Simulation summary

Within HSE06@PBE, Rb3AuO2 (space group R-3c) is found to have a calculated lowest direct bandgap of 3.347 eV. ordered Hg0.5Zn0.5S0.5Te0.5 (space group R3m) (at 2 GPa) was studied in Stillinger-Weber (force field) (remark: without LO-TO splitting), where its highest Γ-point phonon frequency equals 410 1/cm. Within LDA, TiMoN2 (space group Pmm2) is found to have a calculated E_gap of 0.00 eV. As measured, unstrained AgCl (Fm-3m) has a smallest direct gap of 5.15 eV. Within GFN1-xTB (tight binding), rock-salt silver monochloride (space group Fm-3m) (-2% biaxial strain in the (111) plane) is found to have a calculated lowest direct bandgap of 3.124 eV. Within GGA-PBE, C15 LaNi2 (space group Fd-3m) (+1% biaxial strain in the (110) plane) is found to have a DOS near E_F (about ±0.2 eV) of 0.602 states/eV per atom, an E_strained − E_unstrained of 1.284 meV/atom and a mean in-plane normal stress in the tension-positive convention of 1.292 GPa. Cu2InAlO4 (space group C2/m) was studied in LDA, where its electron effective mass equals 0.53 mₑ. La2PdNiGa4 (space group Amm2) (+1% uniaxial strain along [010]) was studied in revPBE, where its V/N equals 21.6 Å^3/atom. PbBi2HfO6 (space group R3) was studied in LDA, where its density ρ equals 9.982 g cm⁻³, its average distance from each atom to its closest neighbor equals 2.158 angstrom, its lattice parameter along the a axis equals 5.959 angstrom, its c-axis lattice parameter equals 14.60 angstrom and its average distance from the Hf site to its 6 nearest neighbors equals 2.088 angstrom. 4H-carborundum (+4.5% biaxial strain in the (0001) plane) was studied in SevenNet-0 (machine-learned potential), where its E_strained − E_unstrained equals 59.04 meV/atom and its mean in-plane normal stress in the tension-positive convention equals 18.99 GPa. NaO3Cl (space group P21/m) was studied in PBEsol+D3, where its calculated lowest direct bandgap equals 4.749 eV. aluminium monoselenide (space group C2/m) was studied in SevenNet-0+D3(BJ) (machine-learned potential), where its V/N equals 25.0 Å^3/atom. Within TPSS, ZrSiC2 (space group P63mc) is found to have an electron effective mass of 0.45 mₑ. When unstrained GaPO4 (P3121) is measured, the density is 3570 kg/m³. When unstrained GaPO4 (trigonal, P3121) is measured, a = 4.87, c = 11.05 Å. Within LDA, α-gallium(III) phosphate (space group P3121) (+2.4% biaxial strain in the (0001) plane) is found to have a lattice parameter along the a axis of 4.947 angstrom, a c-axis lattice parameter of 10.84 angstrom, a density ρ of 3.571 g cm⁻³, an average distance from each atom to its closest neighbor of 1.581 angstrom, a shortest center-to-vertex distance in the Ga coordination polyhedron of 1.807 angstrom and a maximum first-shell bond length around gallium of 1.817 angstrom. In experiments on MoIr (Pmma), the band gap is 0 eV (a metal, no gap). MoIr (space group R-3m) was studied in rSCAN, where its calculated E_gap equals 0.00 eV. D022 niobium trialuminide (+2.4% uniaxial strain along [001]) was studied in SevenNet-0 (machine-learned potential), where its V/N equals 16.3 Å^3/atom. Co3N4 (space group Fd-3m) was studied in LDA, where its minimum optical phonon frequency ω_min at the Γ point (imaginary modes negative) equals 79.45 1/cm.